{"compound": "YNi4Cd", "space_group": "F-43m", "method": "LDA", "electronic density of states near the Fermi level (within about 0.2 eV) [states/eV per atom]": 0.781}
{"compound": "Zr₂Si₂CGe₃", "space_group": "Cmm2, No. 35", "method": "LDA", "electronic density of states near the Fermi level (within about 0.2 eV) [states/eV per atom]": 0.446}
{"compound": "Cs₂Ag₃I₂Br₃", "space_group": "C2/m, No. 12", "method": "HSE06", "volume per atom [A^3/atom]": 37.9}
{"compound": "ordered Mg₀.₅Zn₀.₅Te₀.₂₅S₀.₇₅", "space_group": "Cm, No. 8", "method": "HSE06", "average electron effective mass [m_e]": 0.20}
{"compound": "Ba₂Cu₂Cd₂Te₅", "space_group": "P1, No. 1", "system": "at 0.5 GPa", "method": "HSE06", "calculated minimum direct band gap [eV]": 1.770, "harmonic average of the effective mass of holes over crystal directions [m_e]": 0.372}
{"compound": "PtCoGeSi", "space_group": "P4mm, No. 99", "method": "r²SCAN", "electronic density of states near the Fermi level (within about 0.2 eV) [states/eV per atom]": 0.593, "Fermi-surface average of vF [10⁵ m/s]": 3.241, "G_VRH [GPa]": 53.33, "modulus of elasticity (Hill average) [GPa]": 145.5, "c11 [GPa]": 187.9, "c12 [GPa]": 167.3}
{"compound": "PtAuSe₂", "space_group": "P2/m, No. 10", "method": "PBEsol", "enthalpy of formation [eV/atom]": -0.13}
{"compound": "ordered MgTe₀.₃₇₅Se₀.₆₂₅", "space_group": "Cm, No. 8", "method": "LDA", "remark": "doubtful: it includes the strain energy of another functional's geometry", "enthalpy of formation [eV/atom]": -1.00}
{"compound": "Sr₂PtCoSi₂", "space_group": "P4̄m2, No. 115", "system": "(001) plane strained biaxially by -0.8%", "method": "r²SCAN", "a-axis lattice constant [Å]": 3.918, "c lattice constant [Å]": 9.289, "density [g/cc]": 5.654, "⟨dNN⟩ [Å]": 2.625, "shortest Sr nearest-neighbour distance [Å]": 3.163, "maximum first-shell bond length around strontium [Å]": 3.447}
{"compound": "ZrS₂", "space_group": "P6̄m2, No. 187", "method": "LDA", "volume per atom [A^3/atom]": 21.0}
{"compound": "Ru9Pt", "space_group": "P-6m2", "system": "at 10 GPa", "method": "PBEsol", "electronic density of states near the Fermi level (within about 0.2 eV) [states/eV per atom]": 0.819}
{"compound": "Na2Ga2S3Se", "space_group": "R3m", "method": "r2SCAN+D3(BJ)", "calculated energy gap [eV]": 0.00}
{"compound": "Sr2MgH6", "space_group": "P-3m1", "system": "+2% uniaxial strain along [11-20], other dimensions held", "method": "mBEEF", "energy difference ΔE with respect to the unstrained lattice [meV per atom]": 1.141, "uniaxial stress σ (positive in tension) [GPa]": 1.710}
{"compound": "Cr₅NiTe₈", "space_group": "P2/m, No. 10", "system": "(001) in-plane biaxial strain of -1.5%, no out-of-plane cell relaxation", "method": "HSE06", "remark": "doubtful", "calculated energy gap [eV]": 0.00}
{"compound": "Mg₃Al₂P₄", "space_group": "C2/c, No. 15", "system": "at 6 GPa", "method": "GW (G₀W₀@HSE06)", "calculated energy gap [eV]": 1.99}
{"compound": "C₁₀H₁₀O₄Te₂", "space_group": "P1̄, No. 2", "system": "at 1.5 GPa", "method": "HSE06+D3", "calculated energy gap [eV]": 3.22}
{"compound": "Bi₂Sb₂S₃", "space_group": "R3̄m, No. 166", "method": "PET-OMAD-S+D3(BJ) (machine-learned potential)", "volume per atom [A^3/atom]": 25.1}
{"compound": "MnNb₂S₄Se₂", "space_group": "P3m1, No. 156", "system": "nonmagnetic calculation", "method": "rVV10", "volume per atom [A^3/atom]": 20.3}
{"compound": "CsRb2MnO4", "space_group": "I-4", "method": "PBEsol+SOC", "net magnetic moment μ [μB/atom]": 0.25}
{"compound": "ZrTa3Ge2", "space_group": "Fmm2", "method": "PBEsol", "enthalpy of formation [eV/atom]": -0.45}
{"compound": "PtMo₂Se₂Te₄", "space_group": "P6̄m2, No. 187", "system": "(0001) plane strained biaxially by -2%", "method": "r2SCAN+rVV10", "volume per atom [A^3/atom]": 24.7}
{"compound": "Rh2Ni3", "space_group": "Immm", "system": "+1.5% biaxial strain in the (001) plane", "method": "PBEsol", "remark": "doubtful", "maximum spin magnetic moment on a single atom [μB]": 0.239}
{"compound": "Cu₅Zn₂Ga", "space_group": "I4/mmm, No. 139", "system": "+3.6% strain applied along the [110] axis", "method": "r²SCAN", "volume per atom [A^3/atom]": 12.4}
{"compound": "Y3Sc3Al2N8", "space_group": "R3m", "method": "PBEsol", "lowest zone-center optical phonon frequency (negative if imaginary) [cm⁻¹]": 67.24}
{"compound": "Pt₇Ni₄", "space_group": "P1̄, No. 2", "system": "(010) plane strained biaxially by -2%", "method": "r²SCAN", "calculated energy gap [eV]": 0.00}
{"compound": "Ca₃Cu₃As₂Sb", "space_group": "P6̄2m, No. 189", "method": "MS1", "enthalpy of formation [eV/atom]": -0.71}
{"compound": "Zr₃Pd₂Ni₂Bi₂P₂", "space_group": "Pm, No. 6", "method": "r²SCAN", "electronic density of states near the Fermi level (within about 0.4 eV) [states/eV per atom]": 0.392}
{"compound": "LiCd₂GaS₄", "space_group": "I4̄, No. 82", "method": "r²SCAN", "harmonic average of the effective mass of holes over crystal directions [m_e]": 0.538}
{"compound": "Sr₂ZrPt₃Sb₄", "space_group": "P4̄m2, No. 115", "system": "(001) plane strained biaxially by +1.2%", "method": "LDA+SOC", "electronic density of states near the Fermi level (within about 0.2 eV) [states/eV per atom]": 0.433, "energy difference ΔE with respect to the unstrained lattice [meV per atom]": 1.880, "half-trace of the in-plane stress tensor (compression negative) [GPa]": 1.145}
{"compound": "Ta2Co3Cu", "space_group": "R-3m", "method": "PET-OMat-S (machine-learned potential)", "c44 [GPa]": 81.24, "ν (Hill average)": 0.300, "polycrystalline longitudinal sound velocity [km s⁻¹]": 5.125, "polycrystalline transverse sound velocity [km s⁻¹]": 2.741, "Debye temperature from elastic constants [K]": 388.8}
{"compound": "ordered In₀.₂Al₀.₈Sb", "space_group": "Imm2, No. 44", "method": "PET-OMat-S (machine-learned potential)", "volume per atom [A^3/atom]": 31.4}
{"compound": "CAuClSe", "space_group": "Cmcm, No. 63", "system": "(010) in-plane biaxial strain of -1.5%, no out-of-plane cell relaxation", "method": "rVV10", "remark": "doubtful", "average electron effective mass [m_e]": 0.98}